Computed values

Within r²SCAN, MoAg40Au15 (P1) is found to have a calculated density of 12.55 g/cm3, an energy relative to competing phases of 54 meV/atom, a cohesive energy of the solid of 3.07 eV per atom and a density of states at the Fermi level of 0.27 per eV per atom. When Cu6Sn5 (phase not stated) is measured, the density is 8.27 g/cm³. η′-Cu₆Sn₅ was studied in LDA, where its calculated density equals 8.76 g/cm3, its energy relative to competing phases equals 11 meV/atom and its density of states at the Fermi level equals 0.32 per eV per atom. monoclinic Hf₂S₃ (C2/m, No. 12) was studied in LDA, where its calculated density equals 8.11 g/cm3, its energy relative to competing phases equals -7 meV/atom and its density of states at the Fermi level equals 0.37 per eV per atom. monoclinic In₂AlAsSe₃ (Cm, No. 8) was studied in r2SCAN+rVV10, where its calculated density equals 4.96 g/cm3, its energy relative to competing phases equals 34 meV/atom and its cohesive energy of the solid equals 3.56 eV per atom. hexagonal Ti₅Sn₃ (P6₃/mcm, No. 193) was studied in r²SCAN, where its calculated density equals 6.51 g/cm3, its energy relative to competing phases equals -1 meV/atom, its cohesive energy of the solid equals 4.54 eV per atom and its density of states at the Fermi level equals 0.67 per eV per atom. Within r²SCAN, tetragonal CaSc₂Rh₃ (P4/mmm, No. 123) is found to have a calculated density of 6.92 g/cm3, an energy relative to competing phases of 3 meV/atom, a cohesive energy of the solid of 5.26 eV per atom and a density of states at the Fermi level of 0.32 per eV per atom. Within r2SCAN+rVV10, tetragonal Be₂TeSe (I4̄2d, No. 122) is found to have a calculated density of 4.75 g/cm3, an energy relative to competing phases of 27 meV/atom and a cohesive energy of the solid of 3.92 eV per atom. tetragonal TbNb₂Al₄ (I4/mmm, No. 139) was studied in r²SCAN, where its calculated density equals 5.79 g/cm3, its energy relative to competing phases equals 6 meV/atom and its density of states at the Fermi level equals 0.48 per eV per atom. Within r²SCAN, tetragonal Mg₅TeSe₄ (I4̄m2, No. 119) is found to have a calculated density of 3.40 g/cm3, an energy relative to competing phases of 16 meV/atom and a cohesive energy of the solid of 3.47 eV per atom. Within r²SCAN, trigonal PtAs (P3̄m1, No. 164) is found to have a calculated density of 11.56 g/cm3, an energy relative to competing phases of 54 meV/atom, a cohesive energy of the solid of 4.67 eV per atom and a density of states at the Fermi level of 0.36 per eV per atom. Within r²SCAN, RuIr2 (P-3m1) is found to have a calculated density of 19.23 g/cm3, an energy relative to competing phases of 23 meV/atom, a cohesive energy of the solid of 6.87 eV per atom and a density of states at the Fermi level of 0.89 per eV per atom. monoclinic Ag₈Zn₂In (C2/m, No. 12) was studied in r²SCAN, where its calculated density equals 9.78 g/cm3, its energy relative to competing phases equals 14 meV/atom, its cohesive energy of the solid equals 2.59 eV per atom and its density of states at the Fermi level equals 0.25 per eV per atom. Within r2SCAN+rVV10, monoclinic As₂TeSe₂ (C2/m, No. 12) is found to have a calculated density of 5.55 g/cm3, an energy relative to competing phases of 2 meV/atom and a cohesive energy of the solid of 2.90 eV per atom. Within r2SCAN+rVV10, orthorhombic KSn₃As₃ (Pnma, No. 62) is found to have a calculated density of 5.08 g/cm3, an energy relative to competing phases of -30 meV/atom and a cohesive energy of the solid of 3.23 eV per atom. trigonal Hf₂C (P3̄m1, No. 164) was studied in LDA, where its calculated density equals 13.06 g/cm3, its energy relative to competing phases equals 64 meV/atom and its density of states at the Fermi level equals 0.55 per eV per atom. orthorhombic VCr₂Si₆ (C222, No. 21) was studied in r²SCAN, where its calculated density equals 5.01 g/cm3, its energy relative to competing phases equals 25 meV/atom, its cohesive energy of the solid equals 4.71 eV per atom and its density of states at the Fermi level equals 0.25 per eV per atom. rhombohedral Zr₃Ti₅N₈ (R3̄m, No. 166) was studied in r²SCAN, where its calculated density equals 6.19 g/cm3, its energy relative to competing phases equals 61 meV/atom, its cohesive energy of the solid equals 6.80 eV per atom and its density of states at the Fermi level equals 0.41 per eV per atom. Si2BP (Pca21) was studied in r²SCAN, where its calculated density equals 2.65 g/cm3, its energy relative to competing phases equals 190 meV/atom and its cohesive energy of the solid equals 4.78 eV per atom. Ba8Ca7La8Bi8SnO48 (C2/m) was studied in r2SCANh, where its calculated density equals 6.84 g/cm3 and its energy relative to competing phases equals 53 meV/atom. monoclinic La₃Mg₃Ru₂ (C2/m, No. 12) was studied in r²SCAN, where its calculated density equals 5.56 g/cm3, its energy relative to competing phases equals 45 meV/atom, its cohesive energy of the solid equals 3.89 eV per atom and its density of states at the Fermi level equals 0.82 per eV per atom. Within revTPSS, tetragonal YSi₃ (I4/mmm, No. 139) is found to have a calculated density of 4.18 g/cm3 and a density of states at the Fermi level of 0.35 per eV per atom. rhombohedral TiNb₄Mo₃ (R3̄m, No. 166) was studied in r²SCAN, where its calculated density equals 8.72 g/cm3, its energy relative to competing phases equals 9 meV/atom, its cohesive energy of the solid equals 6.01 eV per atom and its density of states at the Fermi level equals 0.78 per eV per atom. Experimentally, Mg3N2 (Ia-3) has a density of 2.71 g/cm³ (cubic, 298 K) and a cohesive energy of 439.58 kcal/mol (0 K). Within r²SCAN, cubic Mg₃N₂ (Ia3̄, No. 206) is found to have a calculated density of 2.74 g/cm3, an energy relative to competing phases of -366 meV/atom and a cohesive energy of the solid of 3.86 eV per atom. orthorhombic MgCu₂₄Al₇ (Imm2, No. 44) was studied in r²SCAN, where its calculated density equals 7.43 g/cm3, its energy relative to competing phases equals 6 meV/atom, its cohesive energy of the solid equals 3.94 eV per atom and its density of states at the Fermi level equals 0.30 per eV per atom. Within r²SCAN, tetragonal Ti₈FeRh₃ (P4/mmm, No. 123) is found to have a calculated density of 6.91 g/cm3, an energy relative to competing phases of 21 meV/atom, a cohesive energy of the solid of 5.39 eV per atom and a density of states at the Fermi level of 0.55 per eV per atom. monoclinic Bi₄Sb₃Te (Pm, No. 6) was studied in r2SCAN+rVV10, where its calculated density equals 8.47 g/cm3, its energy relative to competing phases equals 53 meV/atom, its cohesive energy of the solid equals 2.65 eV per atom and its density of states at the Fermi level equals 0.51 per eV per atom. orthorhombic MnRh₅ (Cmmm, No. 65) was studied in r²SCAN, where its calculated density equals 11.47 g/cm3, its energy relative to competing phases equals 18 meV/atom, its cohesive energy of the solid equals 5.22 eV per atom and its density of states at the Fermi level equals 1.02 per eV per atom. orthorhombic BaCaGa₄O₈ (Imm2, No. 44) was studied in r²SCAN, where its calculated density equals 4.96 g/cm3, its energy relative to competing phases equals -8 meV/atom and its cohesive energy of the solid equals 5.16 eV per atom. Within r2SCAN+rVV10, Nd2TeS2 (Pnma) is found to have a calculated density of 6.06 g/cm3 and an energy relative to competing phases of 29 meV/atom. Within r2SCAN+rVV10, monoclinic Mg₂CdZn₂S₅ (Cm, No. 8) is found to have a calculated density of 3.47 g/cm3, an energy relative to competing phases of 30 meV/atom and a cohesive energy of the solid of 3.56 eV per atom. Within r²SCAN, monoclinic Hg₃Bi₄Sb₂ (C2/c, No. 15) is found to have a calculated density of 9.39 g/cm3, an energy relative to competing phases of 52 meV/atom, a cohesive energy of the solid of 1.69 eV per atom and a density of states at the Fermi level of 0.20 per eV per atom. Within r2SCAN+rVV10, tetragonal SrCu₄Zn₈ (I4/mmm, No. 139) is found to have a calculated density of 7.54 g/cm3, an energy relative to competing phases of 48 meV/atom, a cohesive energy of the solid of 2.60 eV per atom and a density of states at the Fermi level of 0.39 per eV per atom.